Calculated properties

(110) MgF2, ligand transfer F* + Sn(acac)2 → acac* + SnF(acac), which hands acac to a top Mg atom (originally bonded to 5 F), 1.58 nm² cell by rev-vdW-DF2//r²SCAN+rVV10 (remark: not checked against measurements) → energy of the deepest well located, relative to the separated reactants -2.43 eV, ΔE (most strongly bound state found → separated products) 1.95 eV
fivefold-coordinated site on ScF3(100), ligand transfer F* + BCl3 → Cl* + BFCl2, which hands Cl to a top Sc atom (originally bonded to 5 F), 1.62 nm² cell by r²SCAN+rVV10 (remark: not checked against measurements) → energy of the deepest well located, relative to the separated reactants -2.08 eV, ΔE (most strongly bound state found → separated products) 1.52 eV
β-ZrF4(100), ligand transfer F* + SiHCl(CH3)2 → Cl* + SiHF(CH3)2, which hands Cl to a top Zr atom (originally bonded to 6 F), 1.54 nm² cell by rev-vdW-DF2//r²SCAN+rVV10 (remark: not checked against measurements) → energy of the deepest well located, relative to the separated reactants -0.99 eV, ΔE (most strongly bound state found → separated products) 0.91 eV
six-coordinate site of α-AlF3(01-12), ligand transfer F* + Ga(CH3)3 → CH3* + GaF(CH3)2, which hands CH3 to a top Al atom (originally bonded to 6 F), 1.92 nm² cell by HSE06-D3(BJ)//r²SCAN+rVV10 (remark: not checked against measurements) → energy of the deepest well located, relative to the separated reactants -2.00 eV, ΔE (most strongly bound state found → separated products) 2.71 eV
(0001) LaF3, ligand transfer F* + SiHCl(CH3)2 → Cl* + SiHF(CH3)2, which hands Cl to a top La atom (originally bonded to 9 F), 1.33 nm² cell by ωB97M-V//r²SCAN+rVV10 (remark: not checked against measurements) → energy of the deepest well located, relative to the separated reactants -1.39 eV, ΔE (most strongly bound state found → separated products) 0.79 eV
amorphous HfO2 with 6.7 F per nm², ligand transfer F* + BBr3 → Br* + BFBr2, which hands Br to a top Hf atom (originally bonded to 5 F and 1 O), 1.19 nm² cell by RPBE//r²SCAN+rVV10 (remark: not checked against measurements; one patch of a glass that a learned potential made; the surface is metastable, as it has a lower form) → energy of the deepest well located, relative to the separated reactants -0.46 eV, ΔE (most strongly bound state found → separated products) 0.16 eV
(110) ZnF2, ligand transfer F* + Al(CH3)3 → CH3* + AlF(CH3)2, which hands CH3 to a top Zn atom (originally bonded to 5 F), 1.65 nm² cell by rev-vdW-DF2//r²SCAN+rVV10 (remark: not checked against measurements) → energy of the deepest well located, relative to the separated reactants -1.91 eV, ΔE (most strongly bound state found → separated products) 1.86 eV
fluorinated α-Al2O3 (0001) surface with an F coverage of 10.2 nm⁻², ligand transfer F* + AlCl(CH3)2 → CH3* + AlFCl(CH3), which hands CH3 to a top Al atom (originally bonded to 2 O and 2 F), 1.37 nm² cell by r²SCAN+rVV10 (remark: not checked against measurements; the starting site has a lower form) → energy of the deepest well located, relative to the separated reactants -2.20 eV, ΔE (most strongly bound state found → separated products) 1.93 eV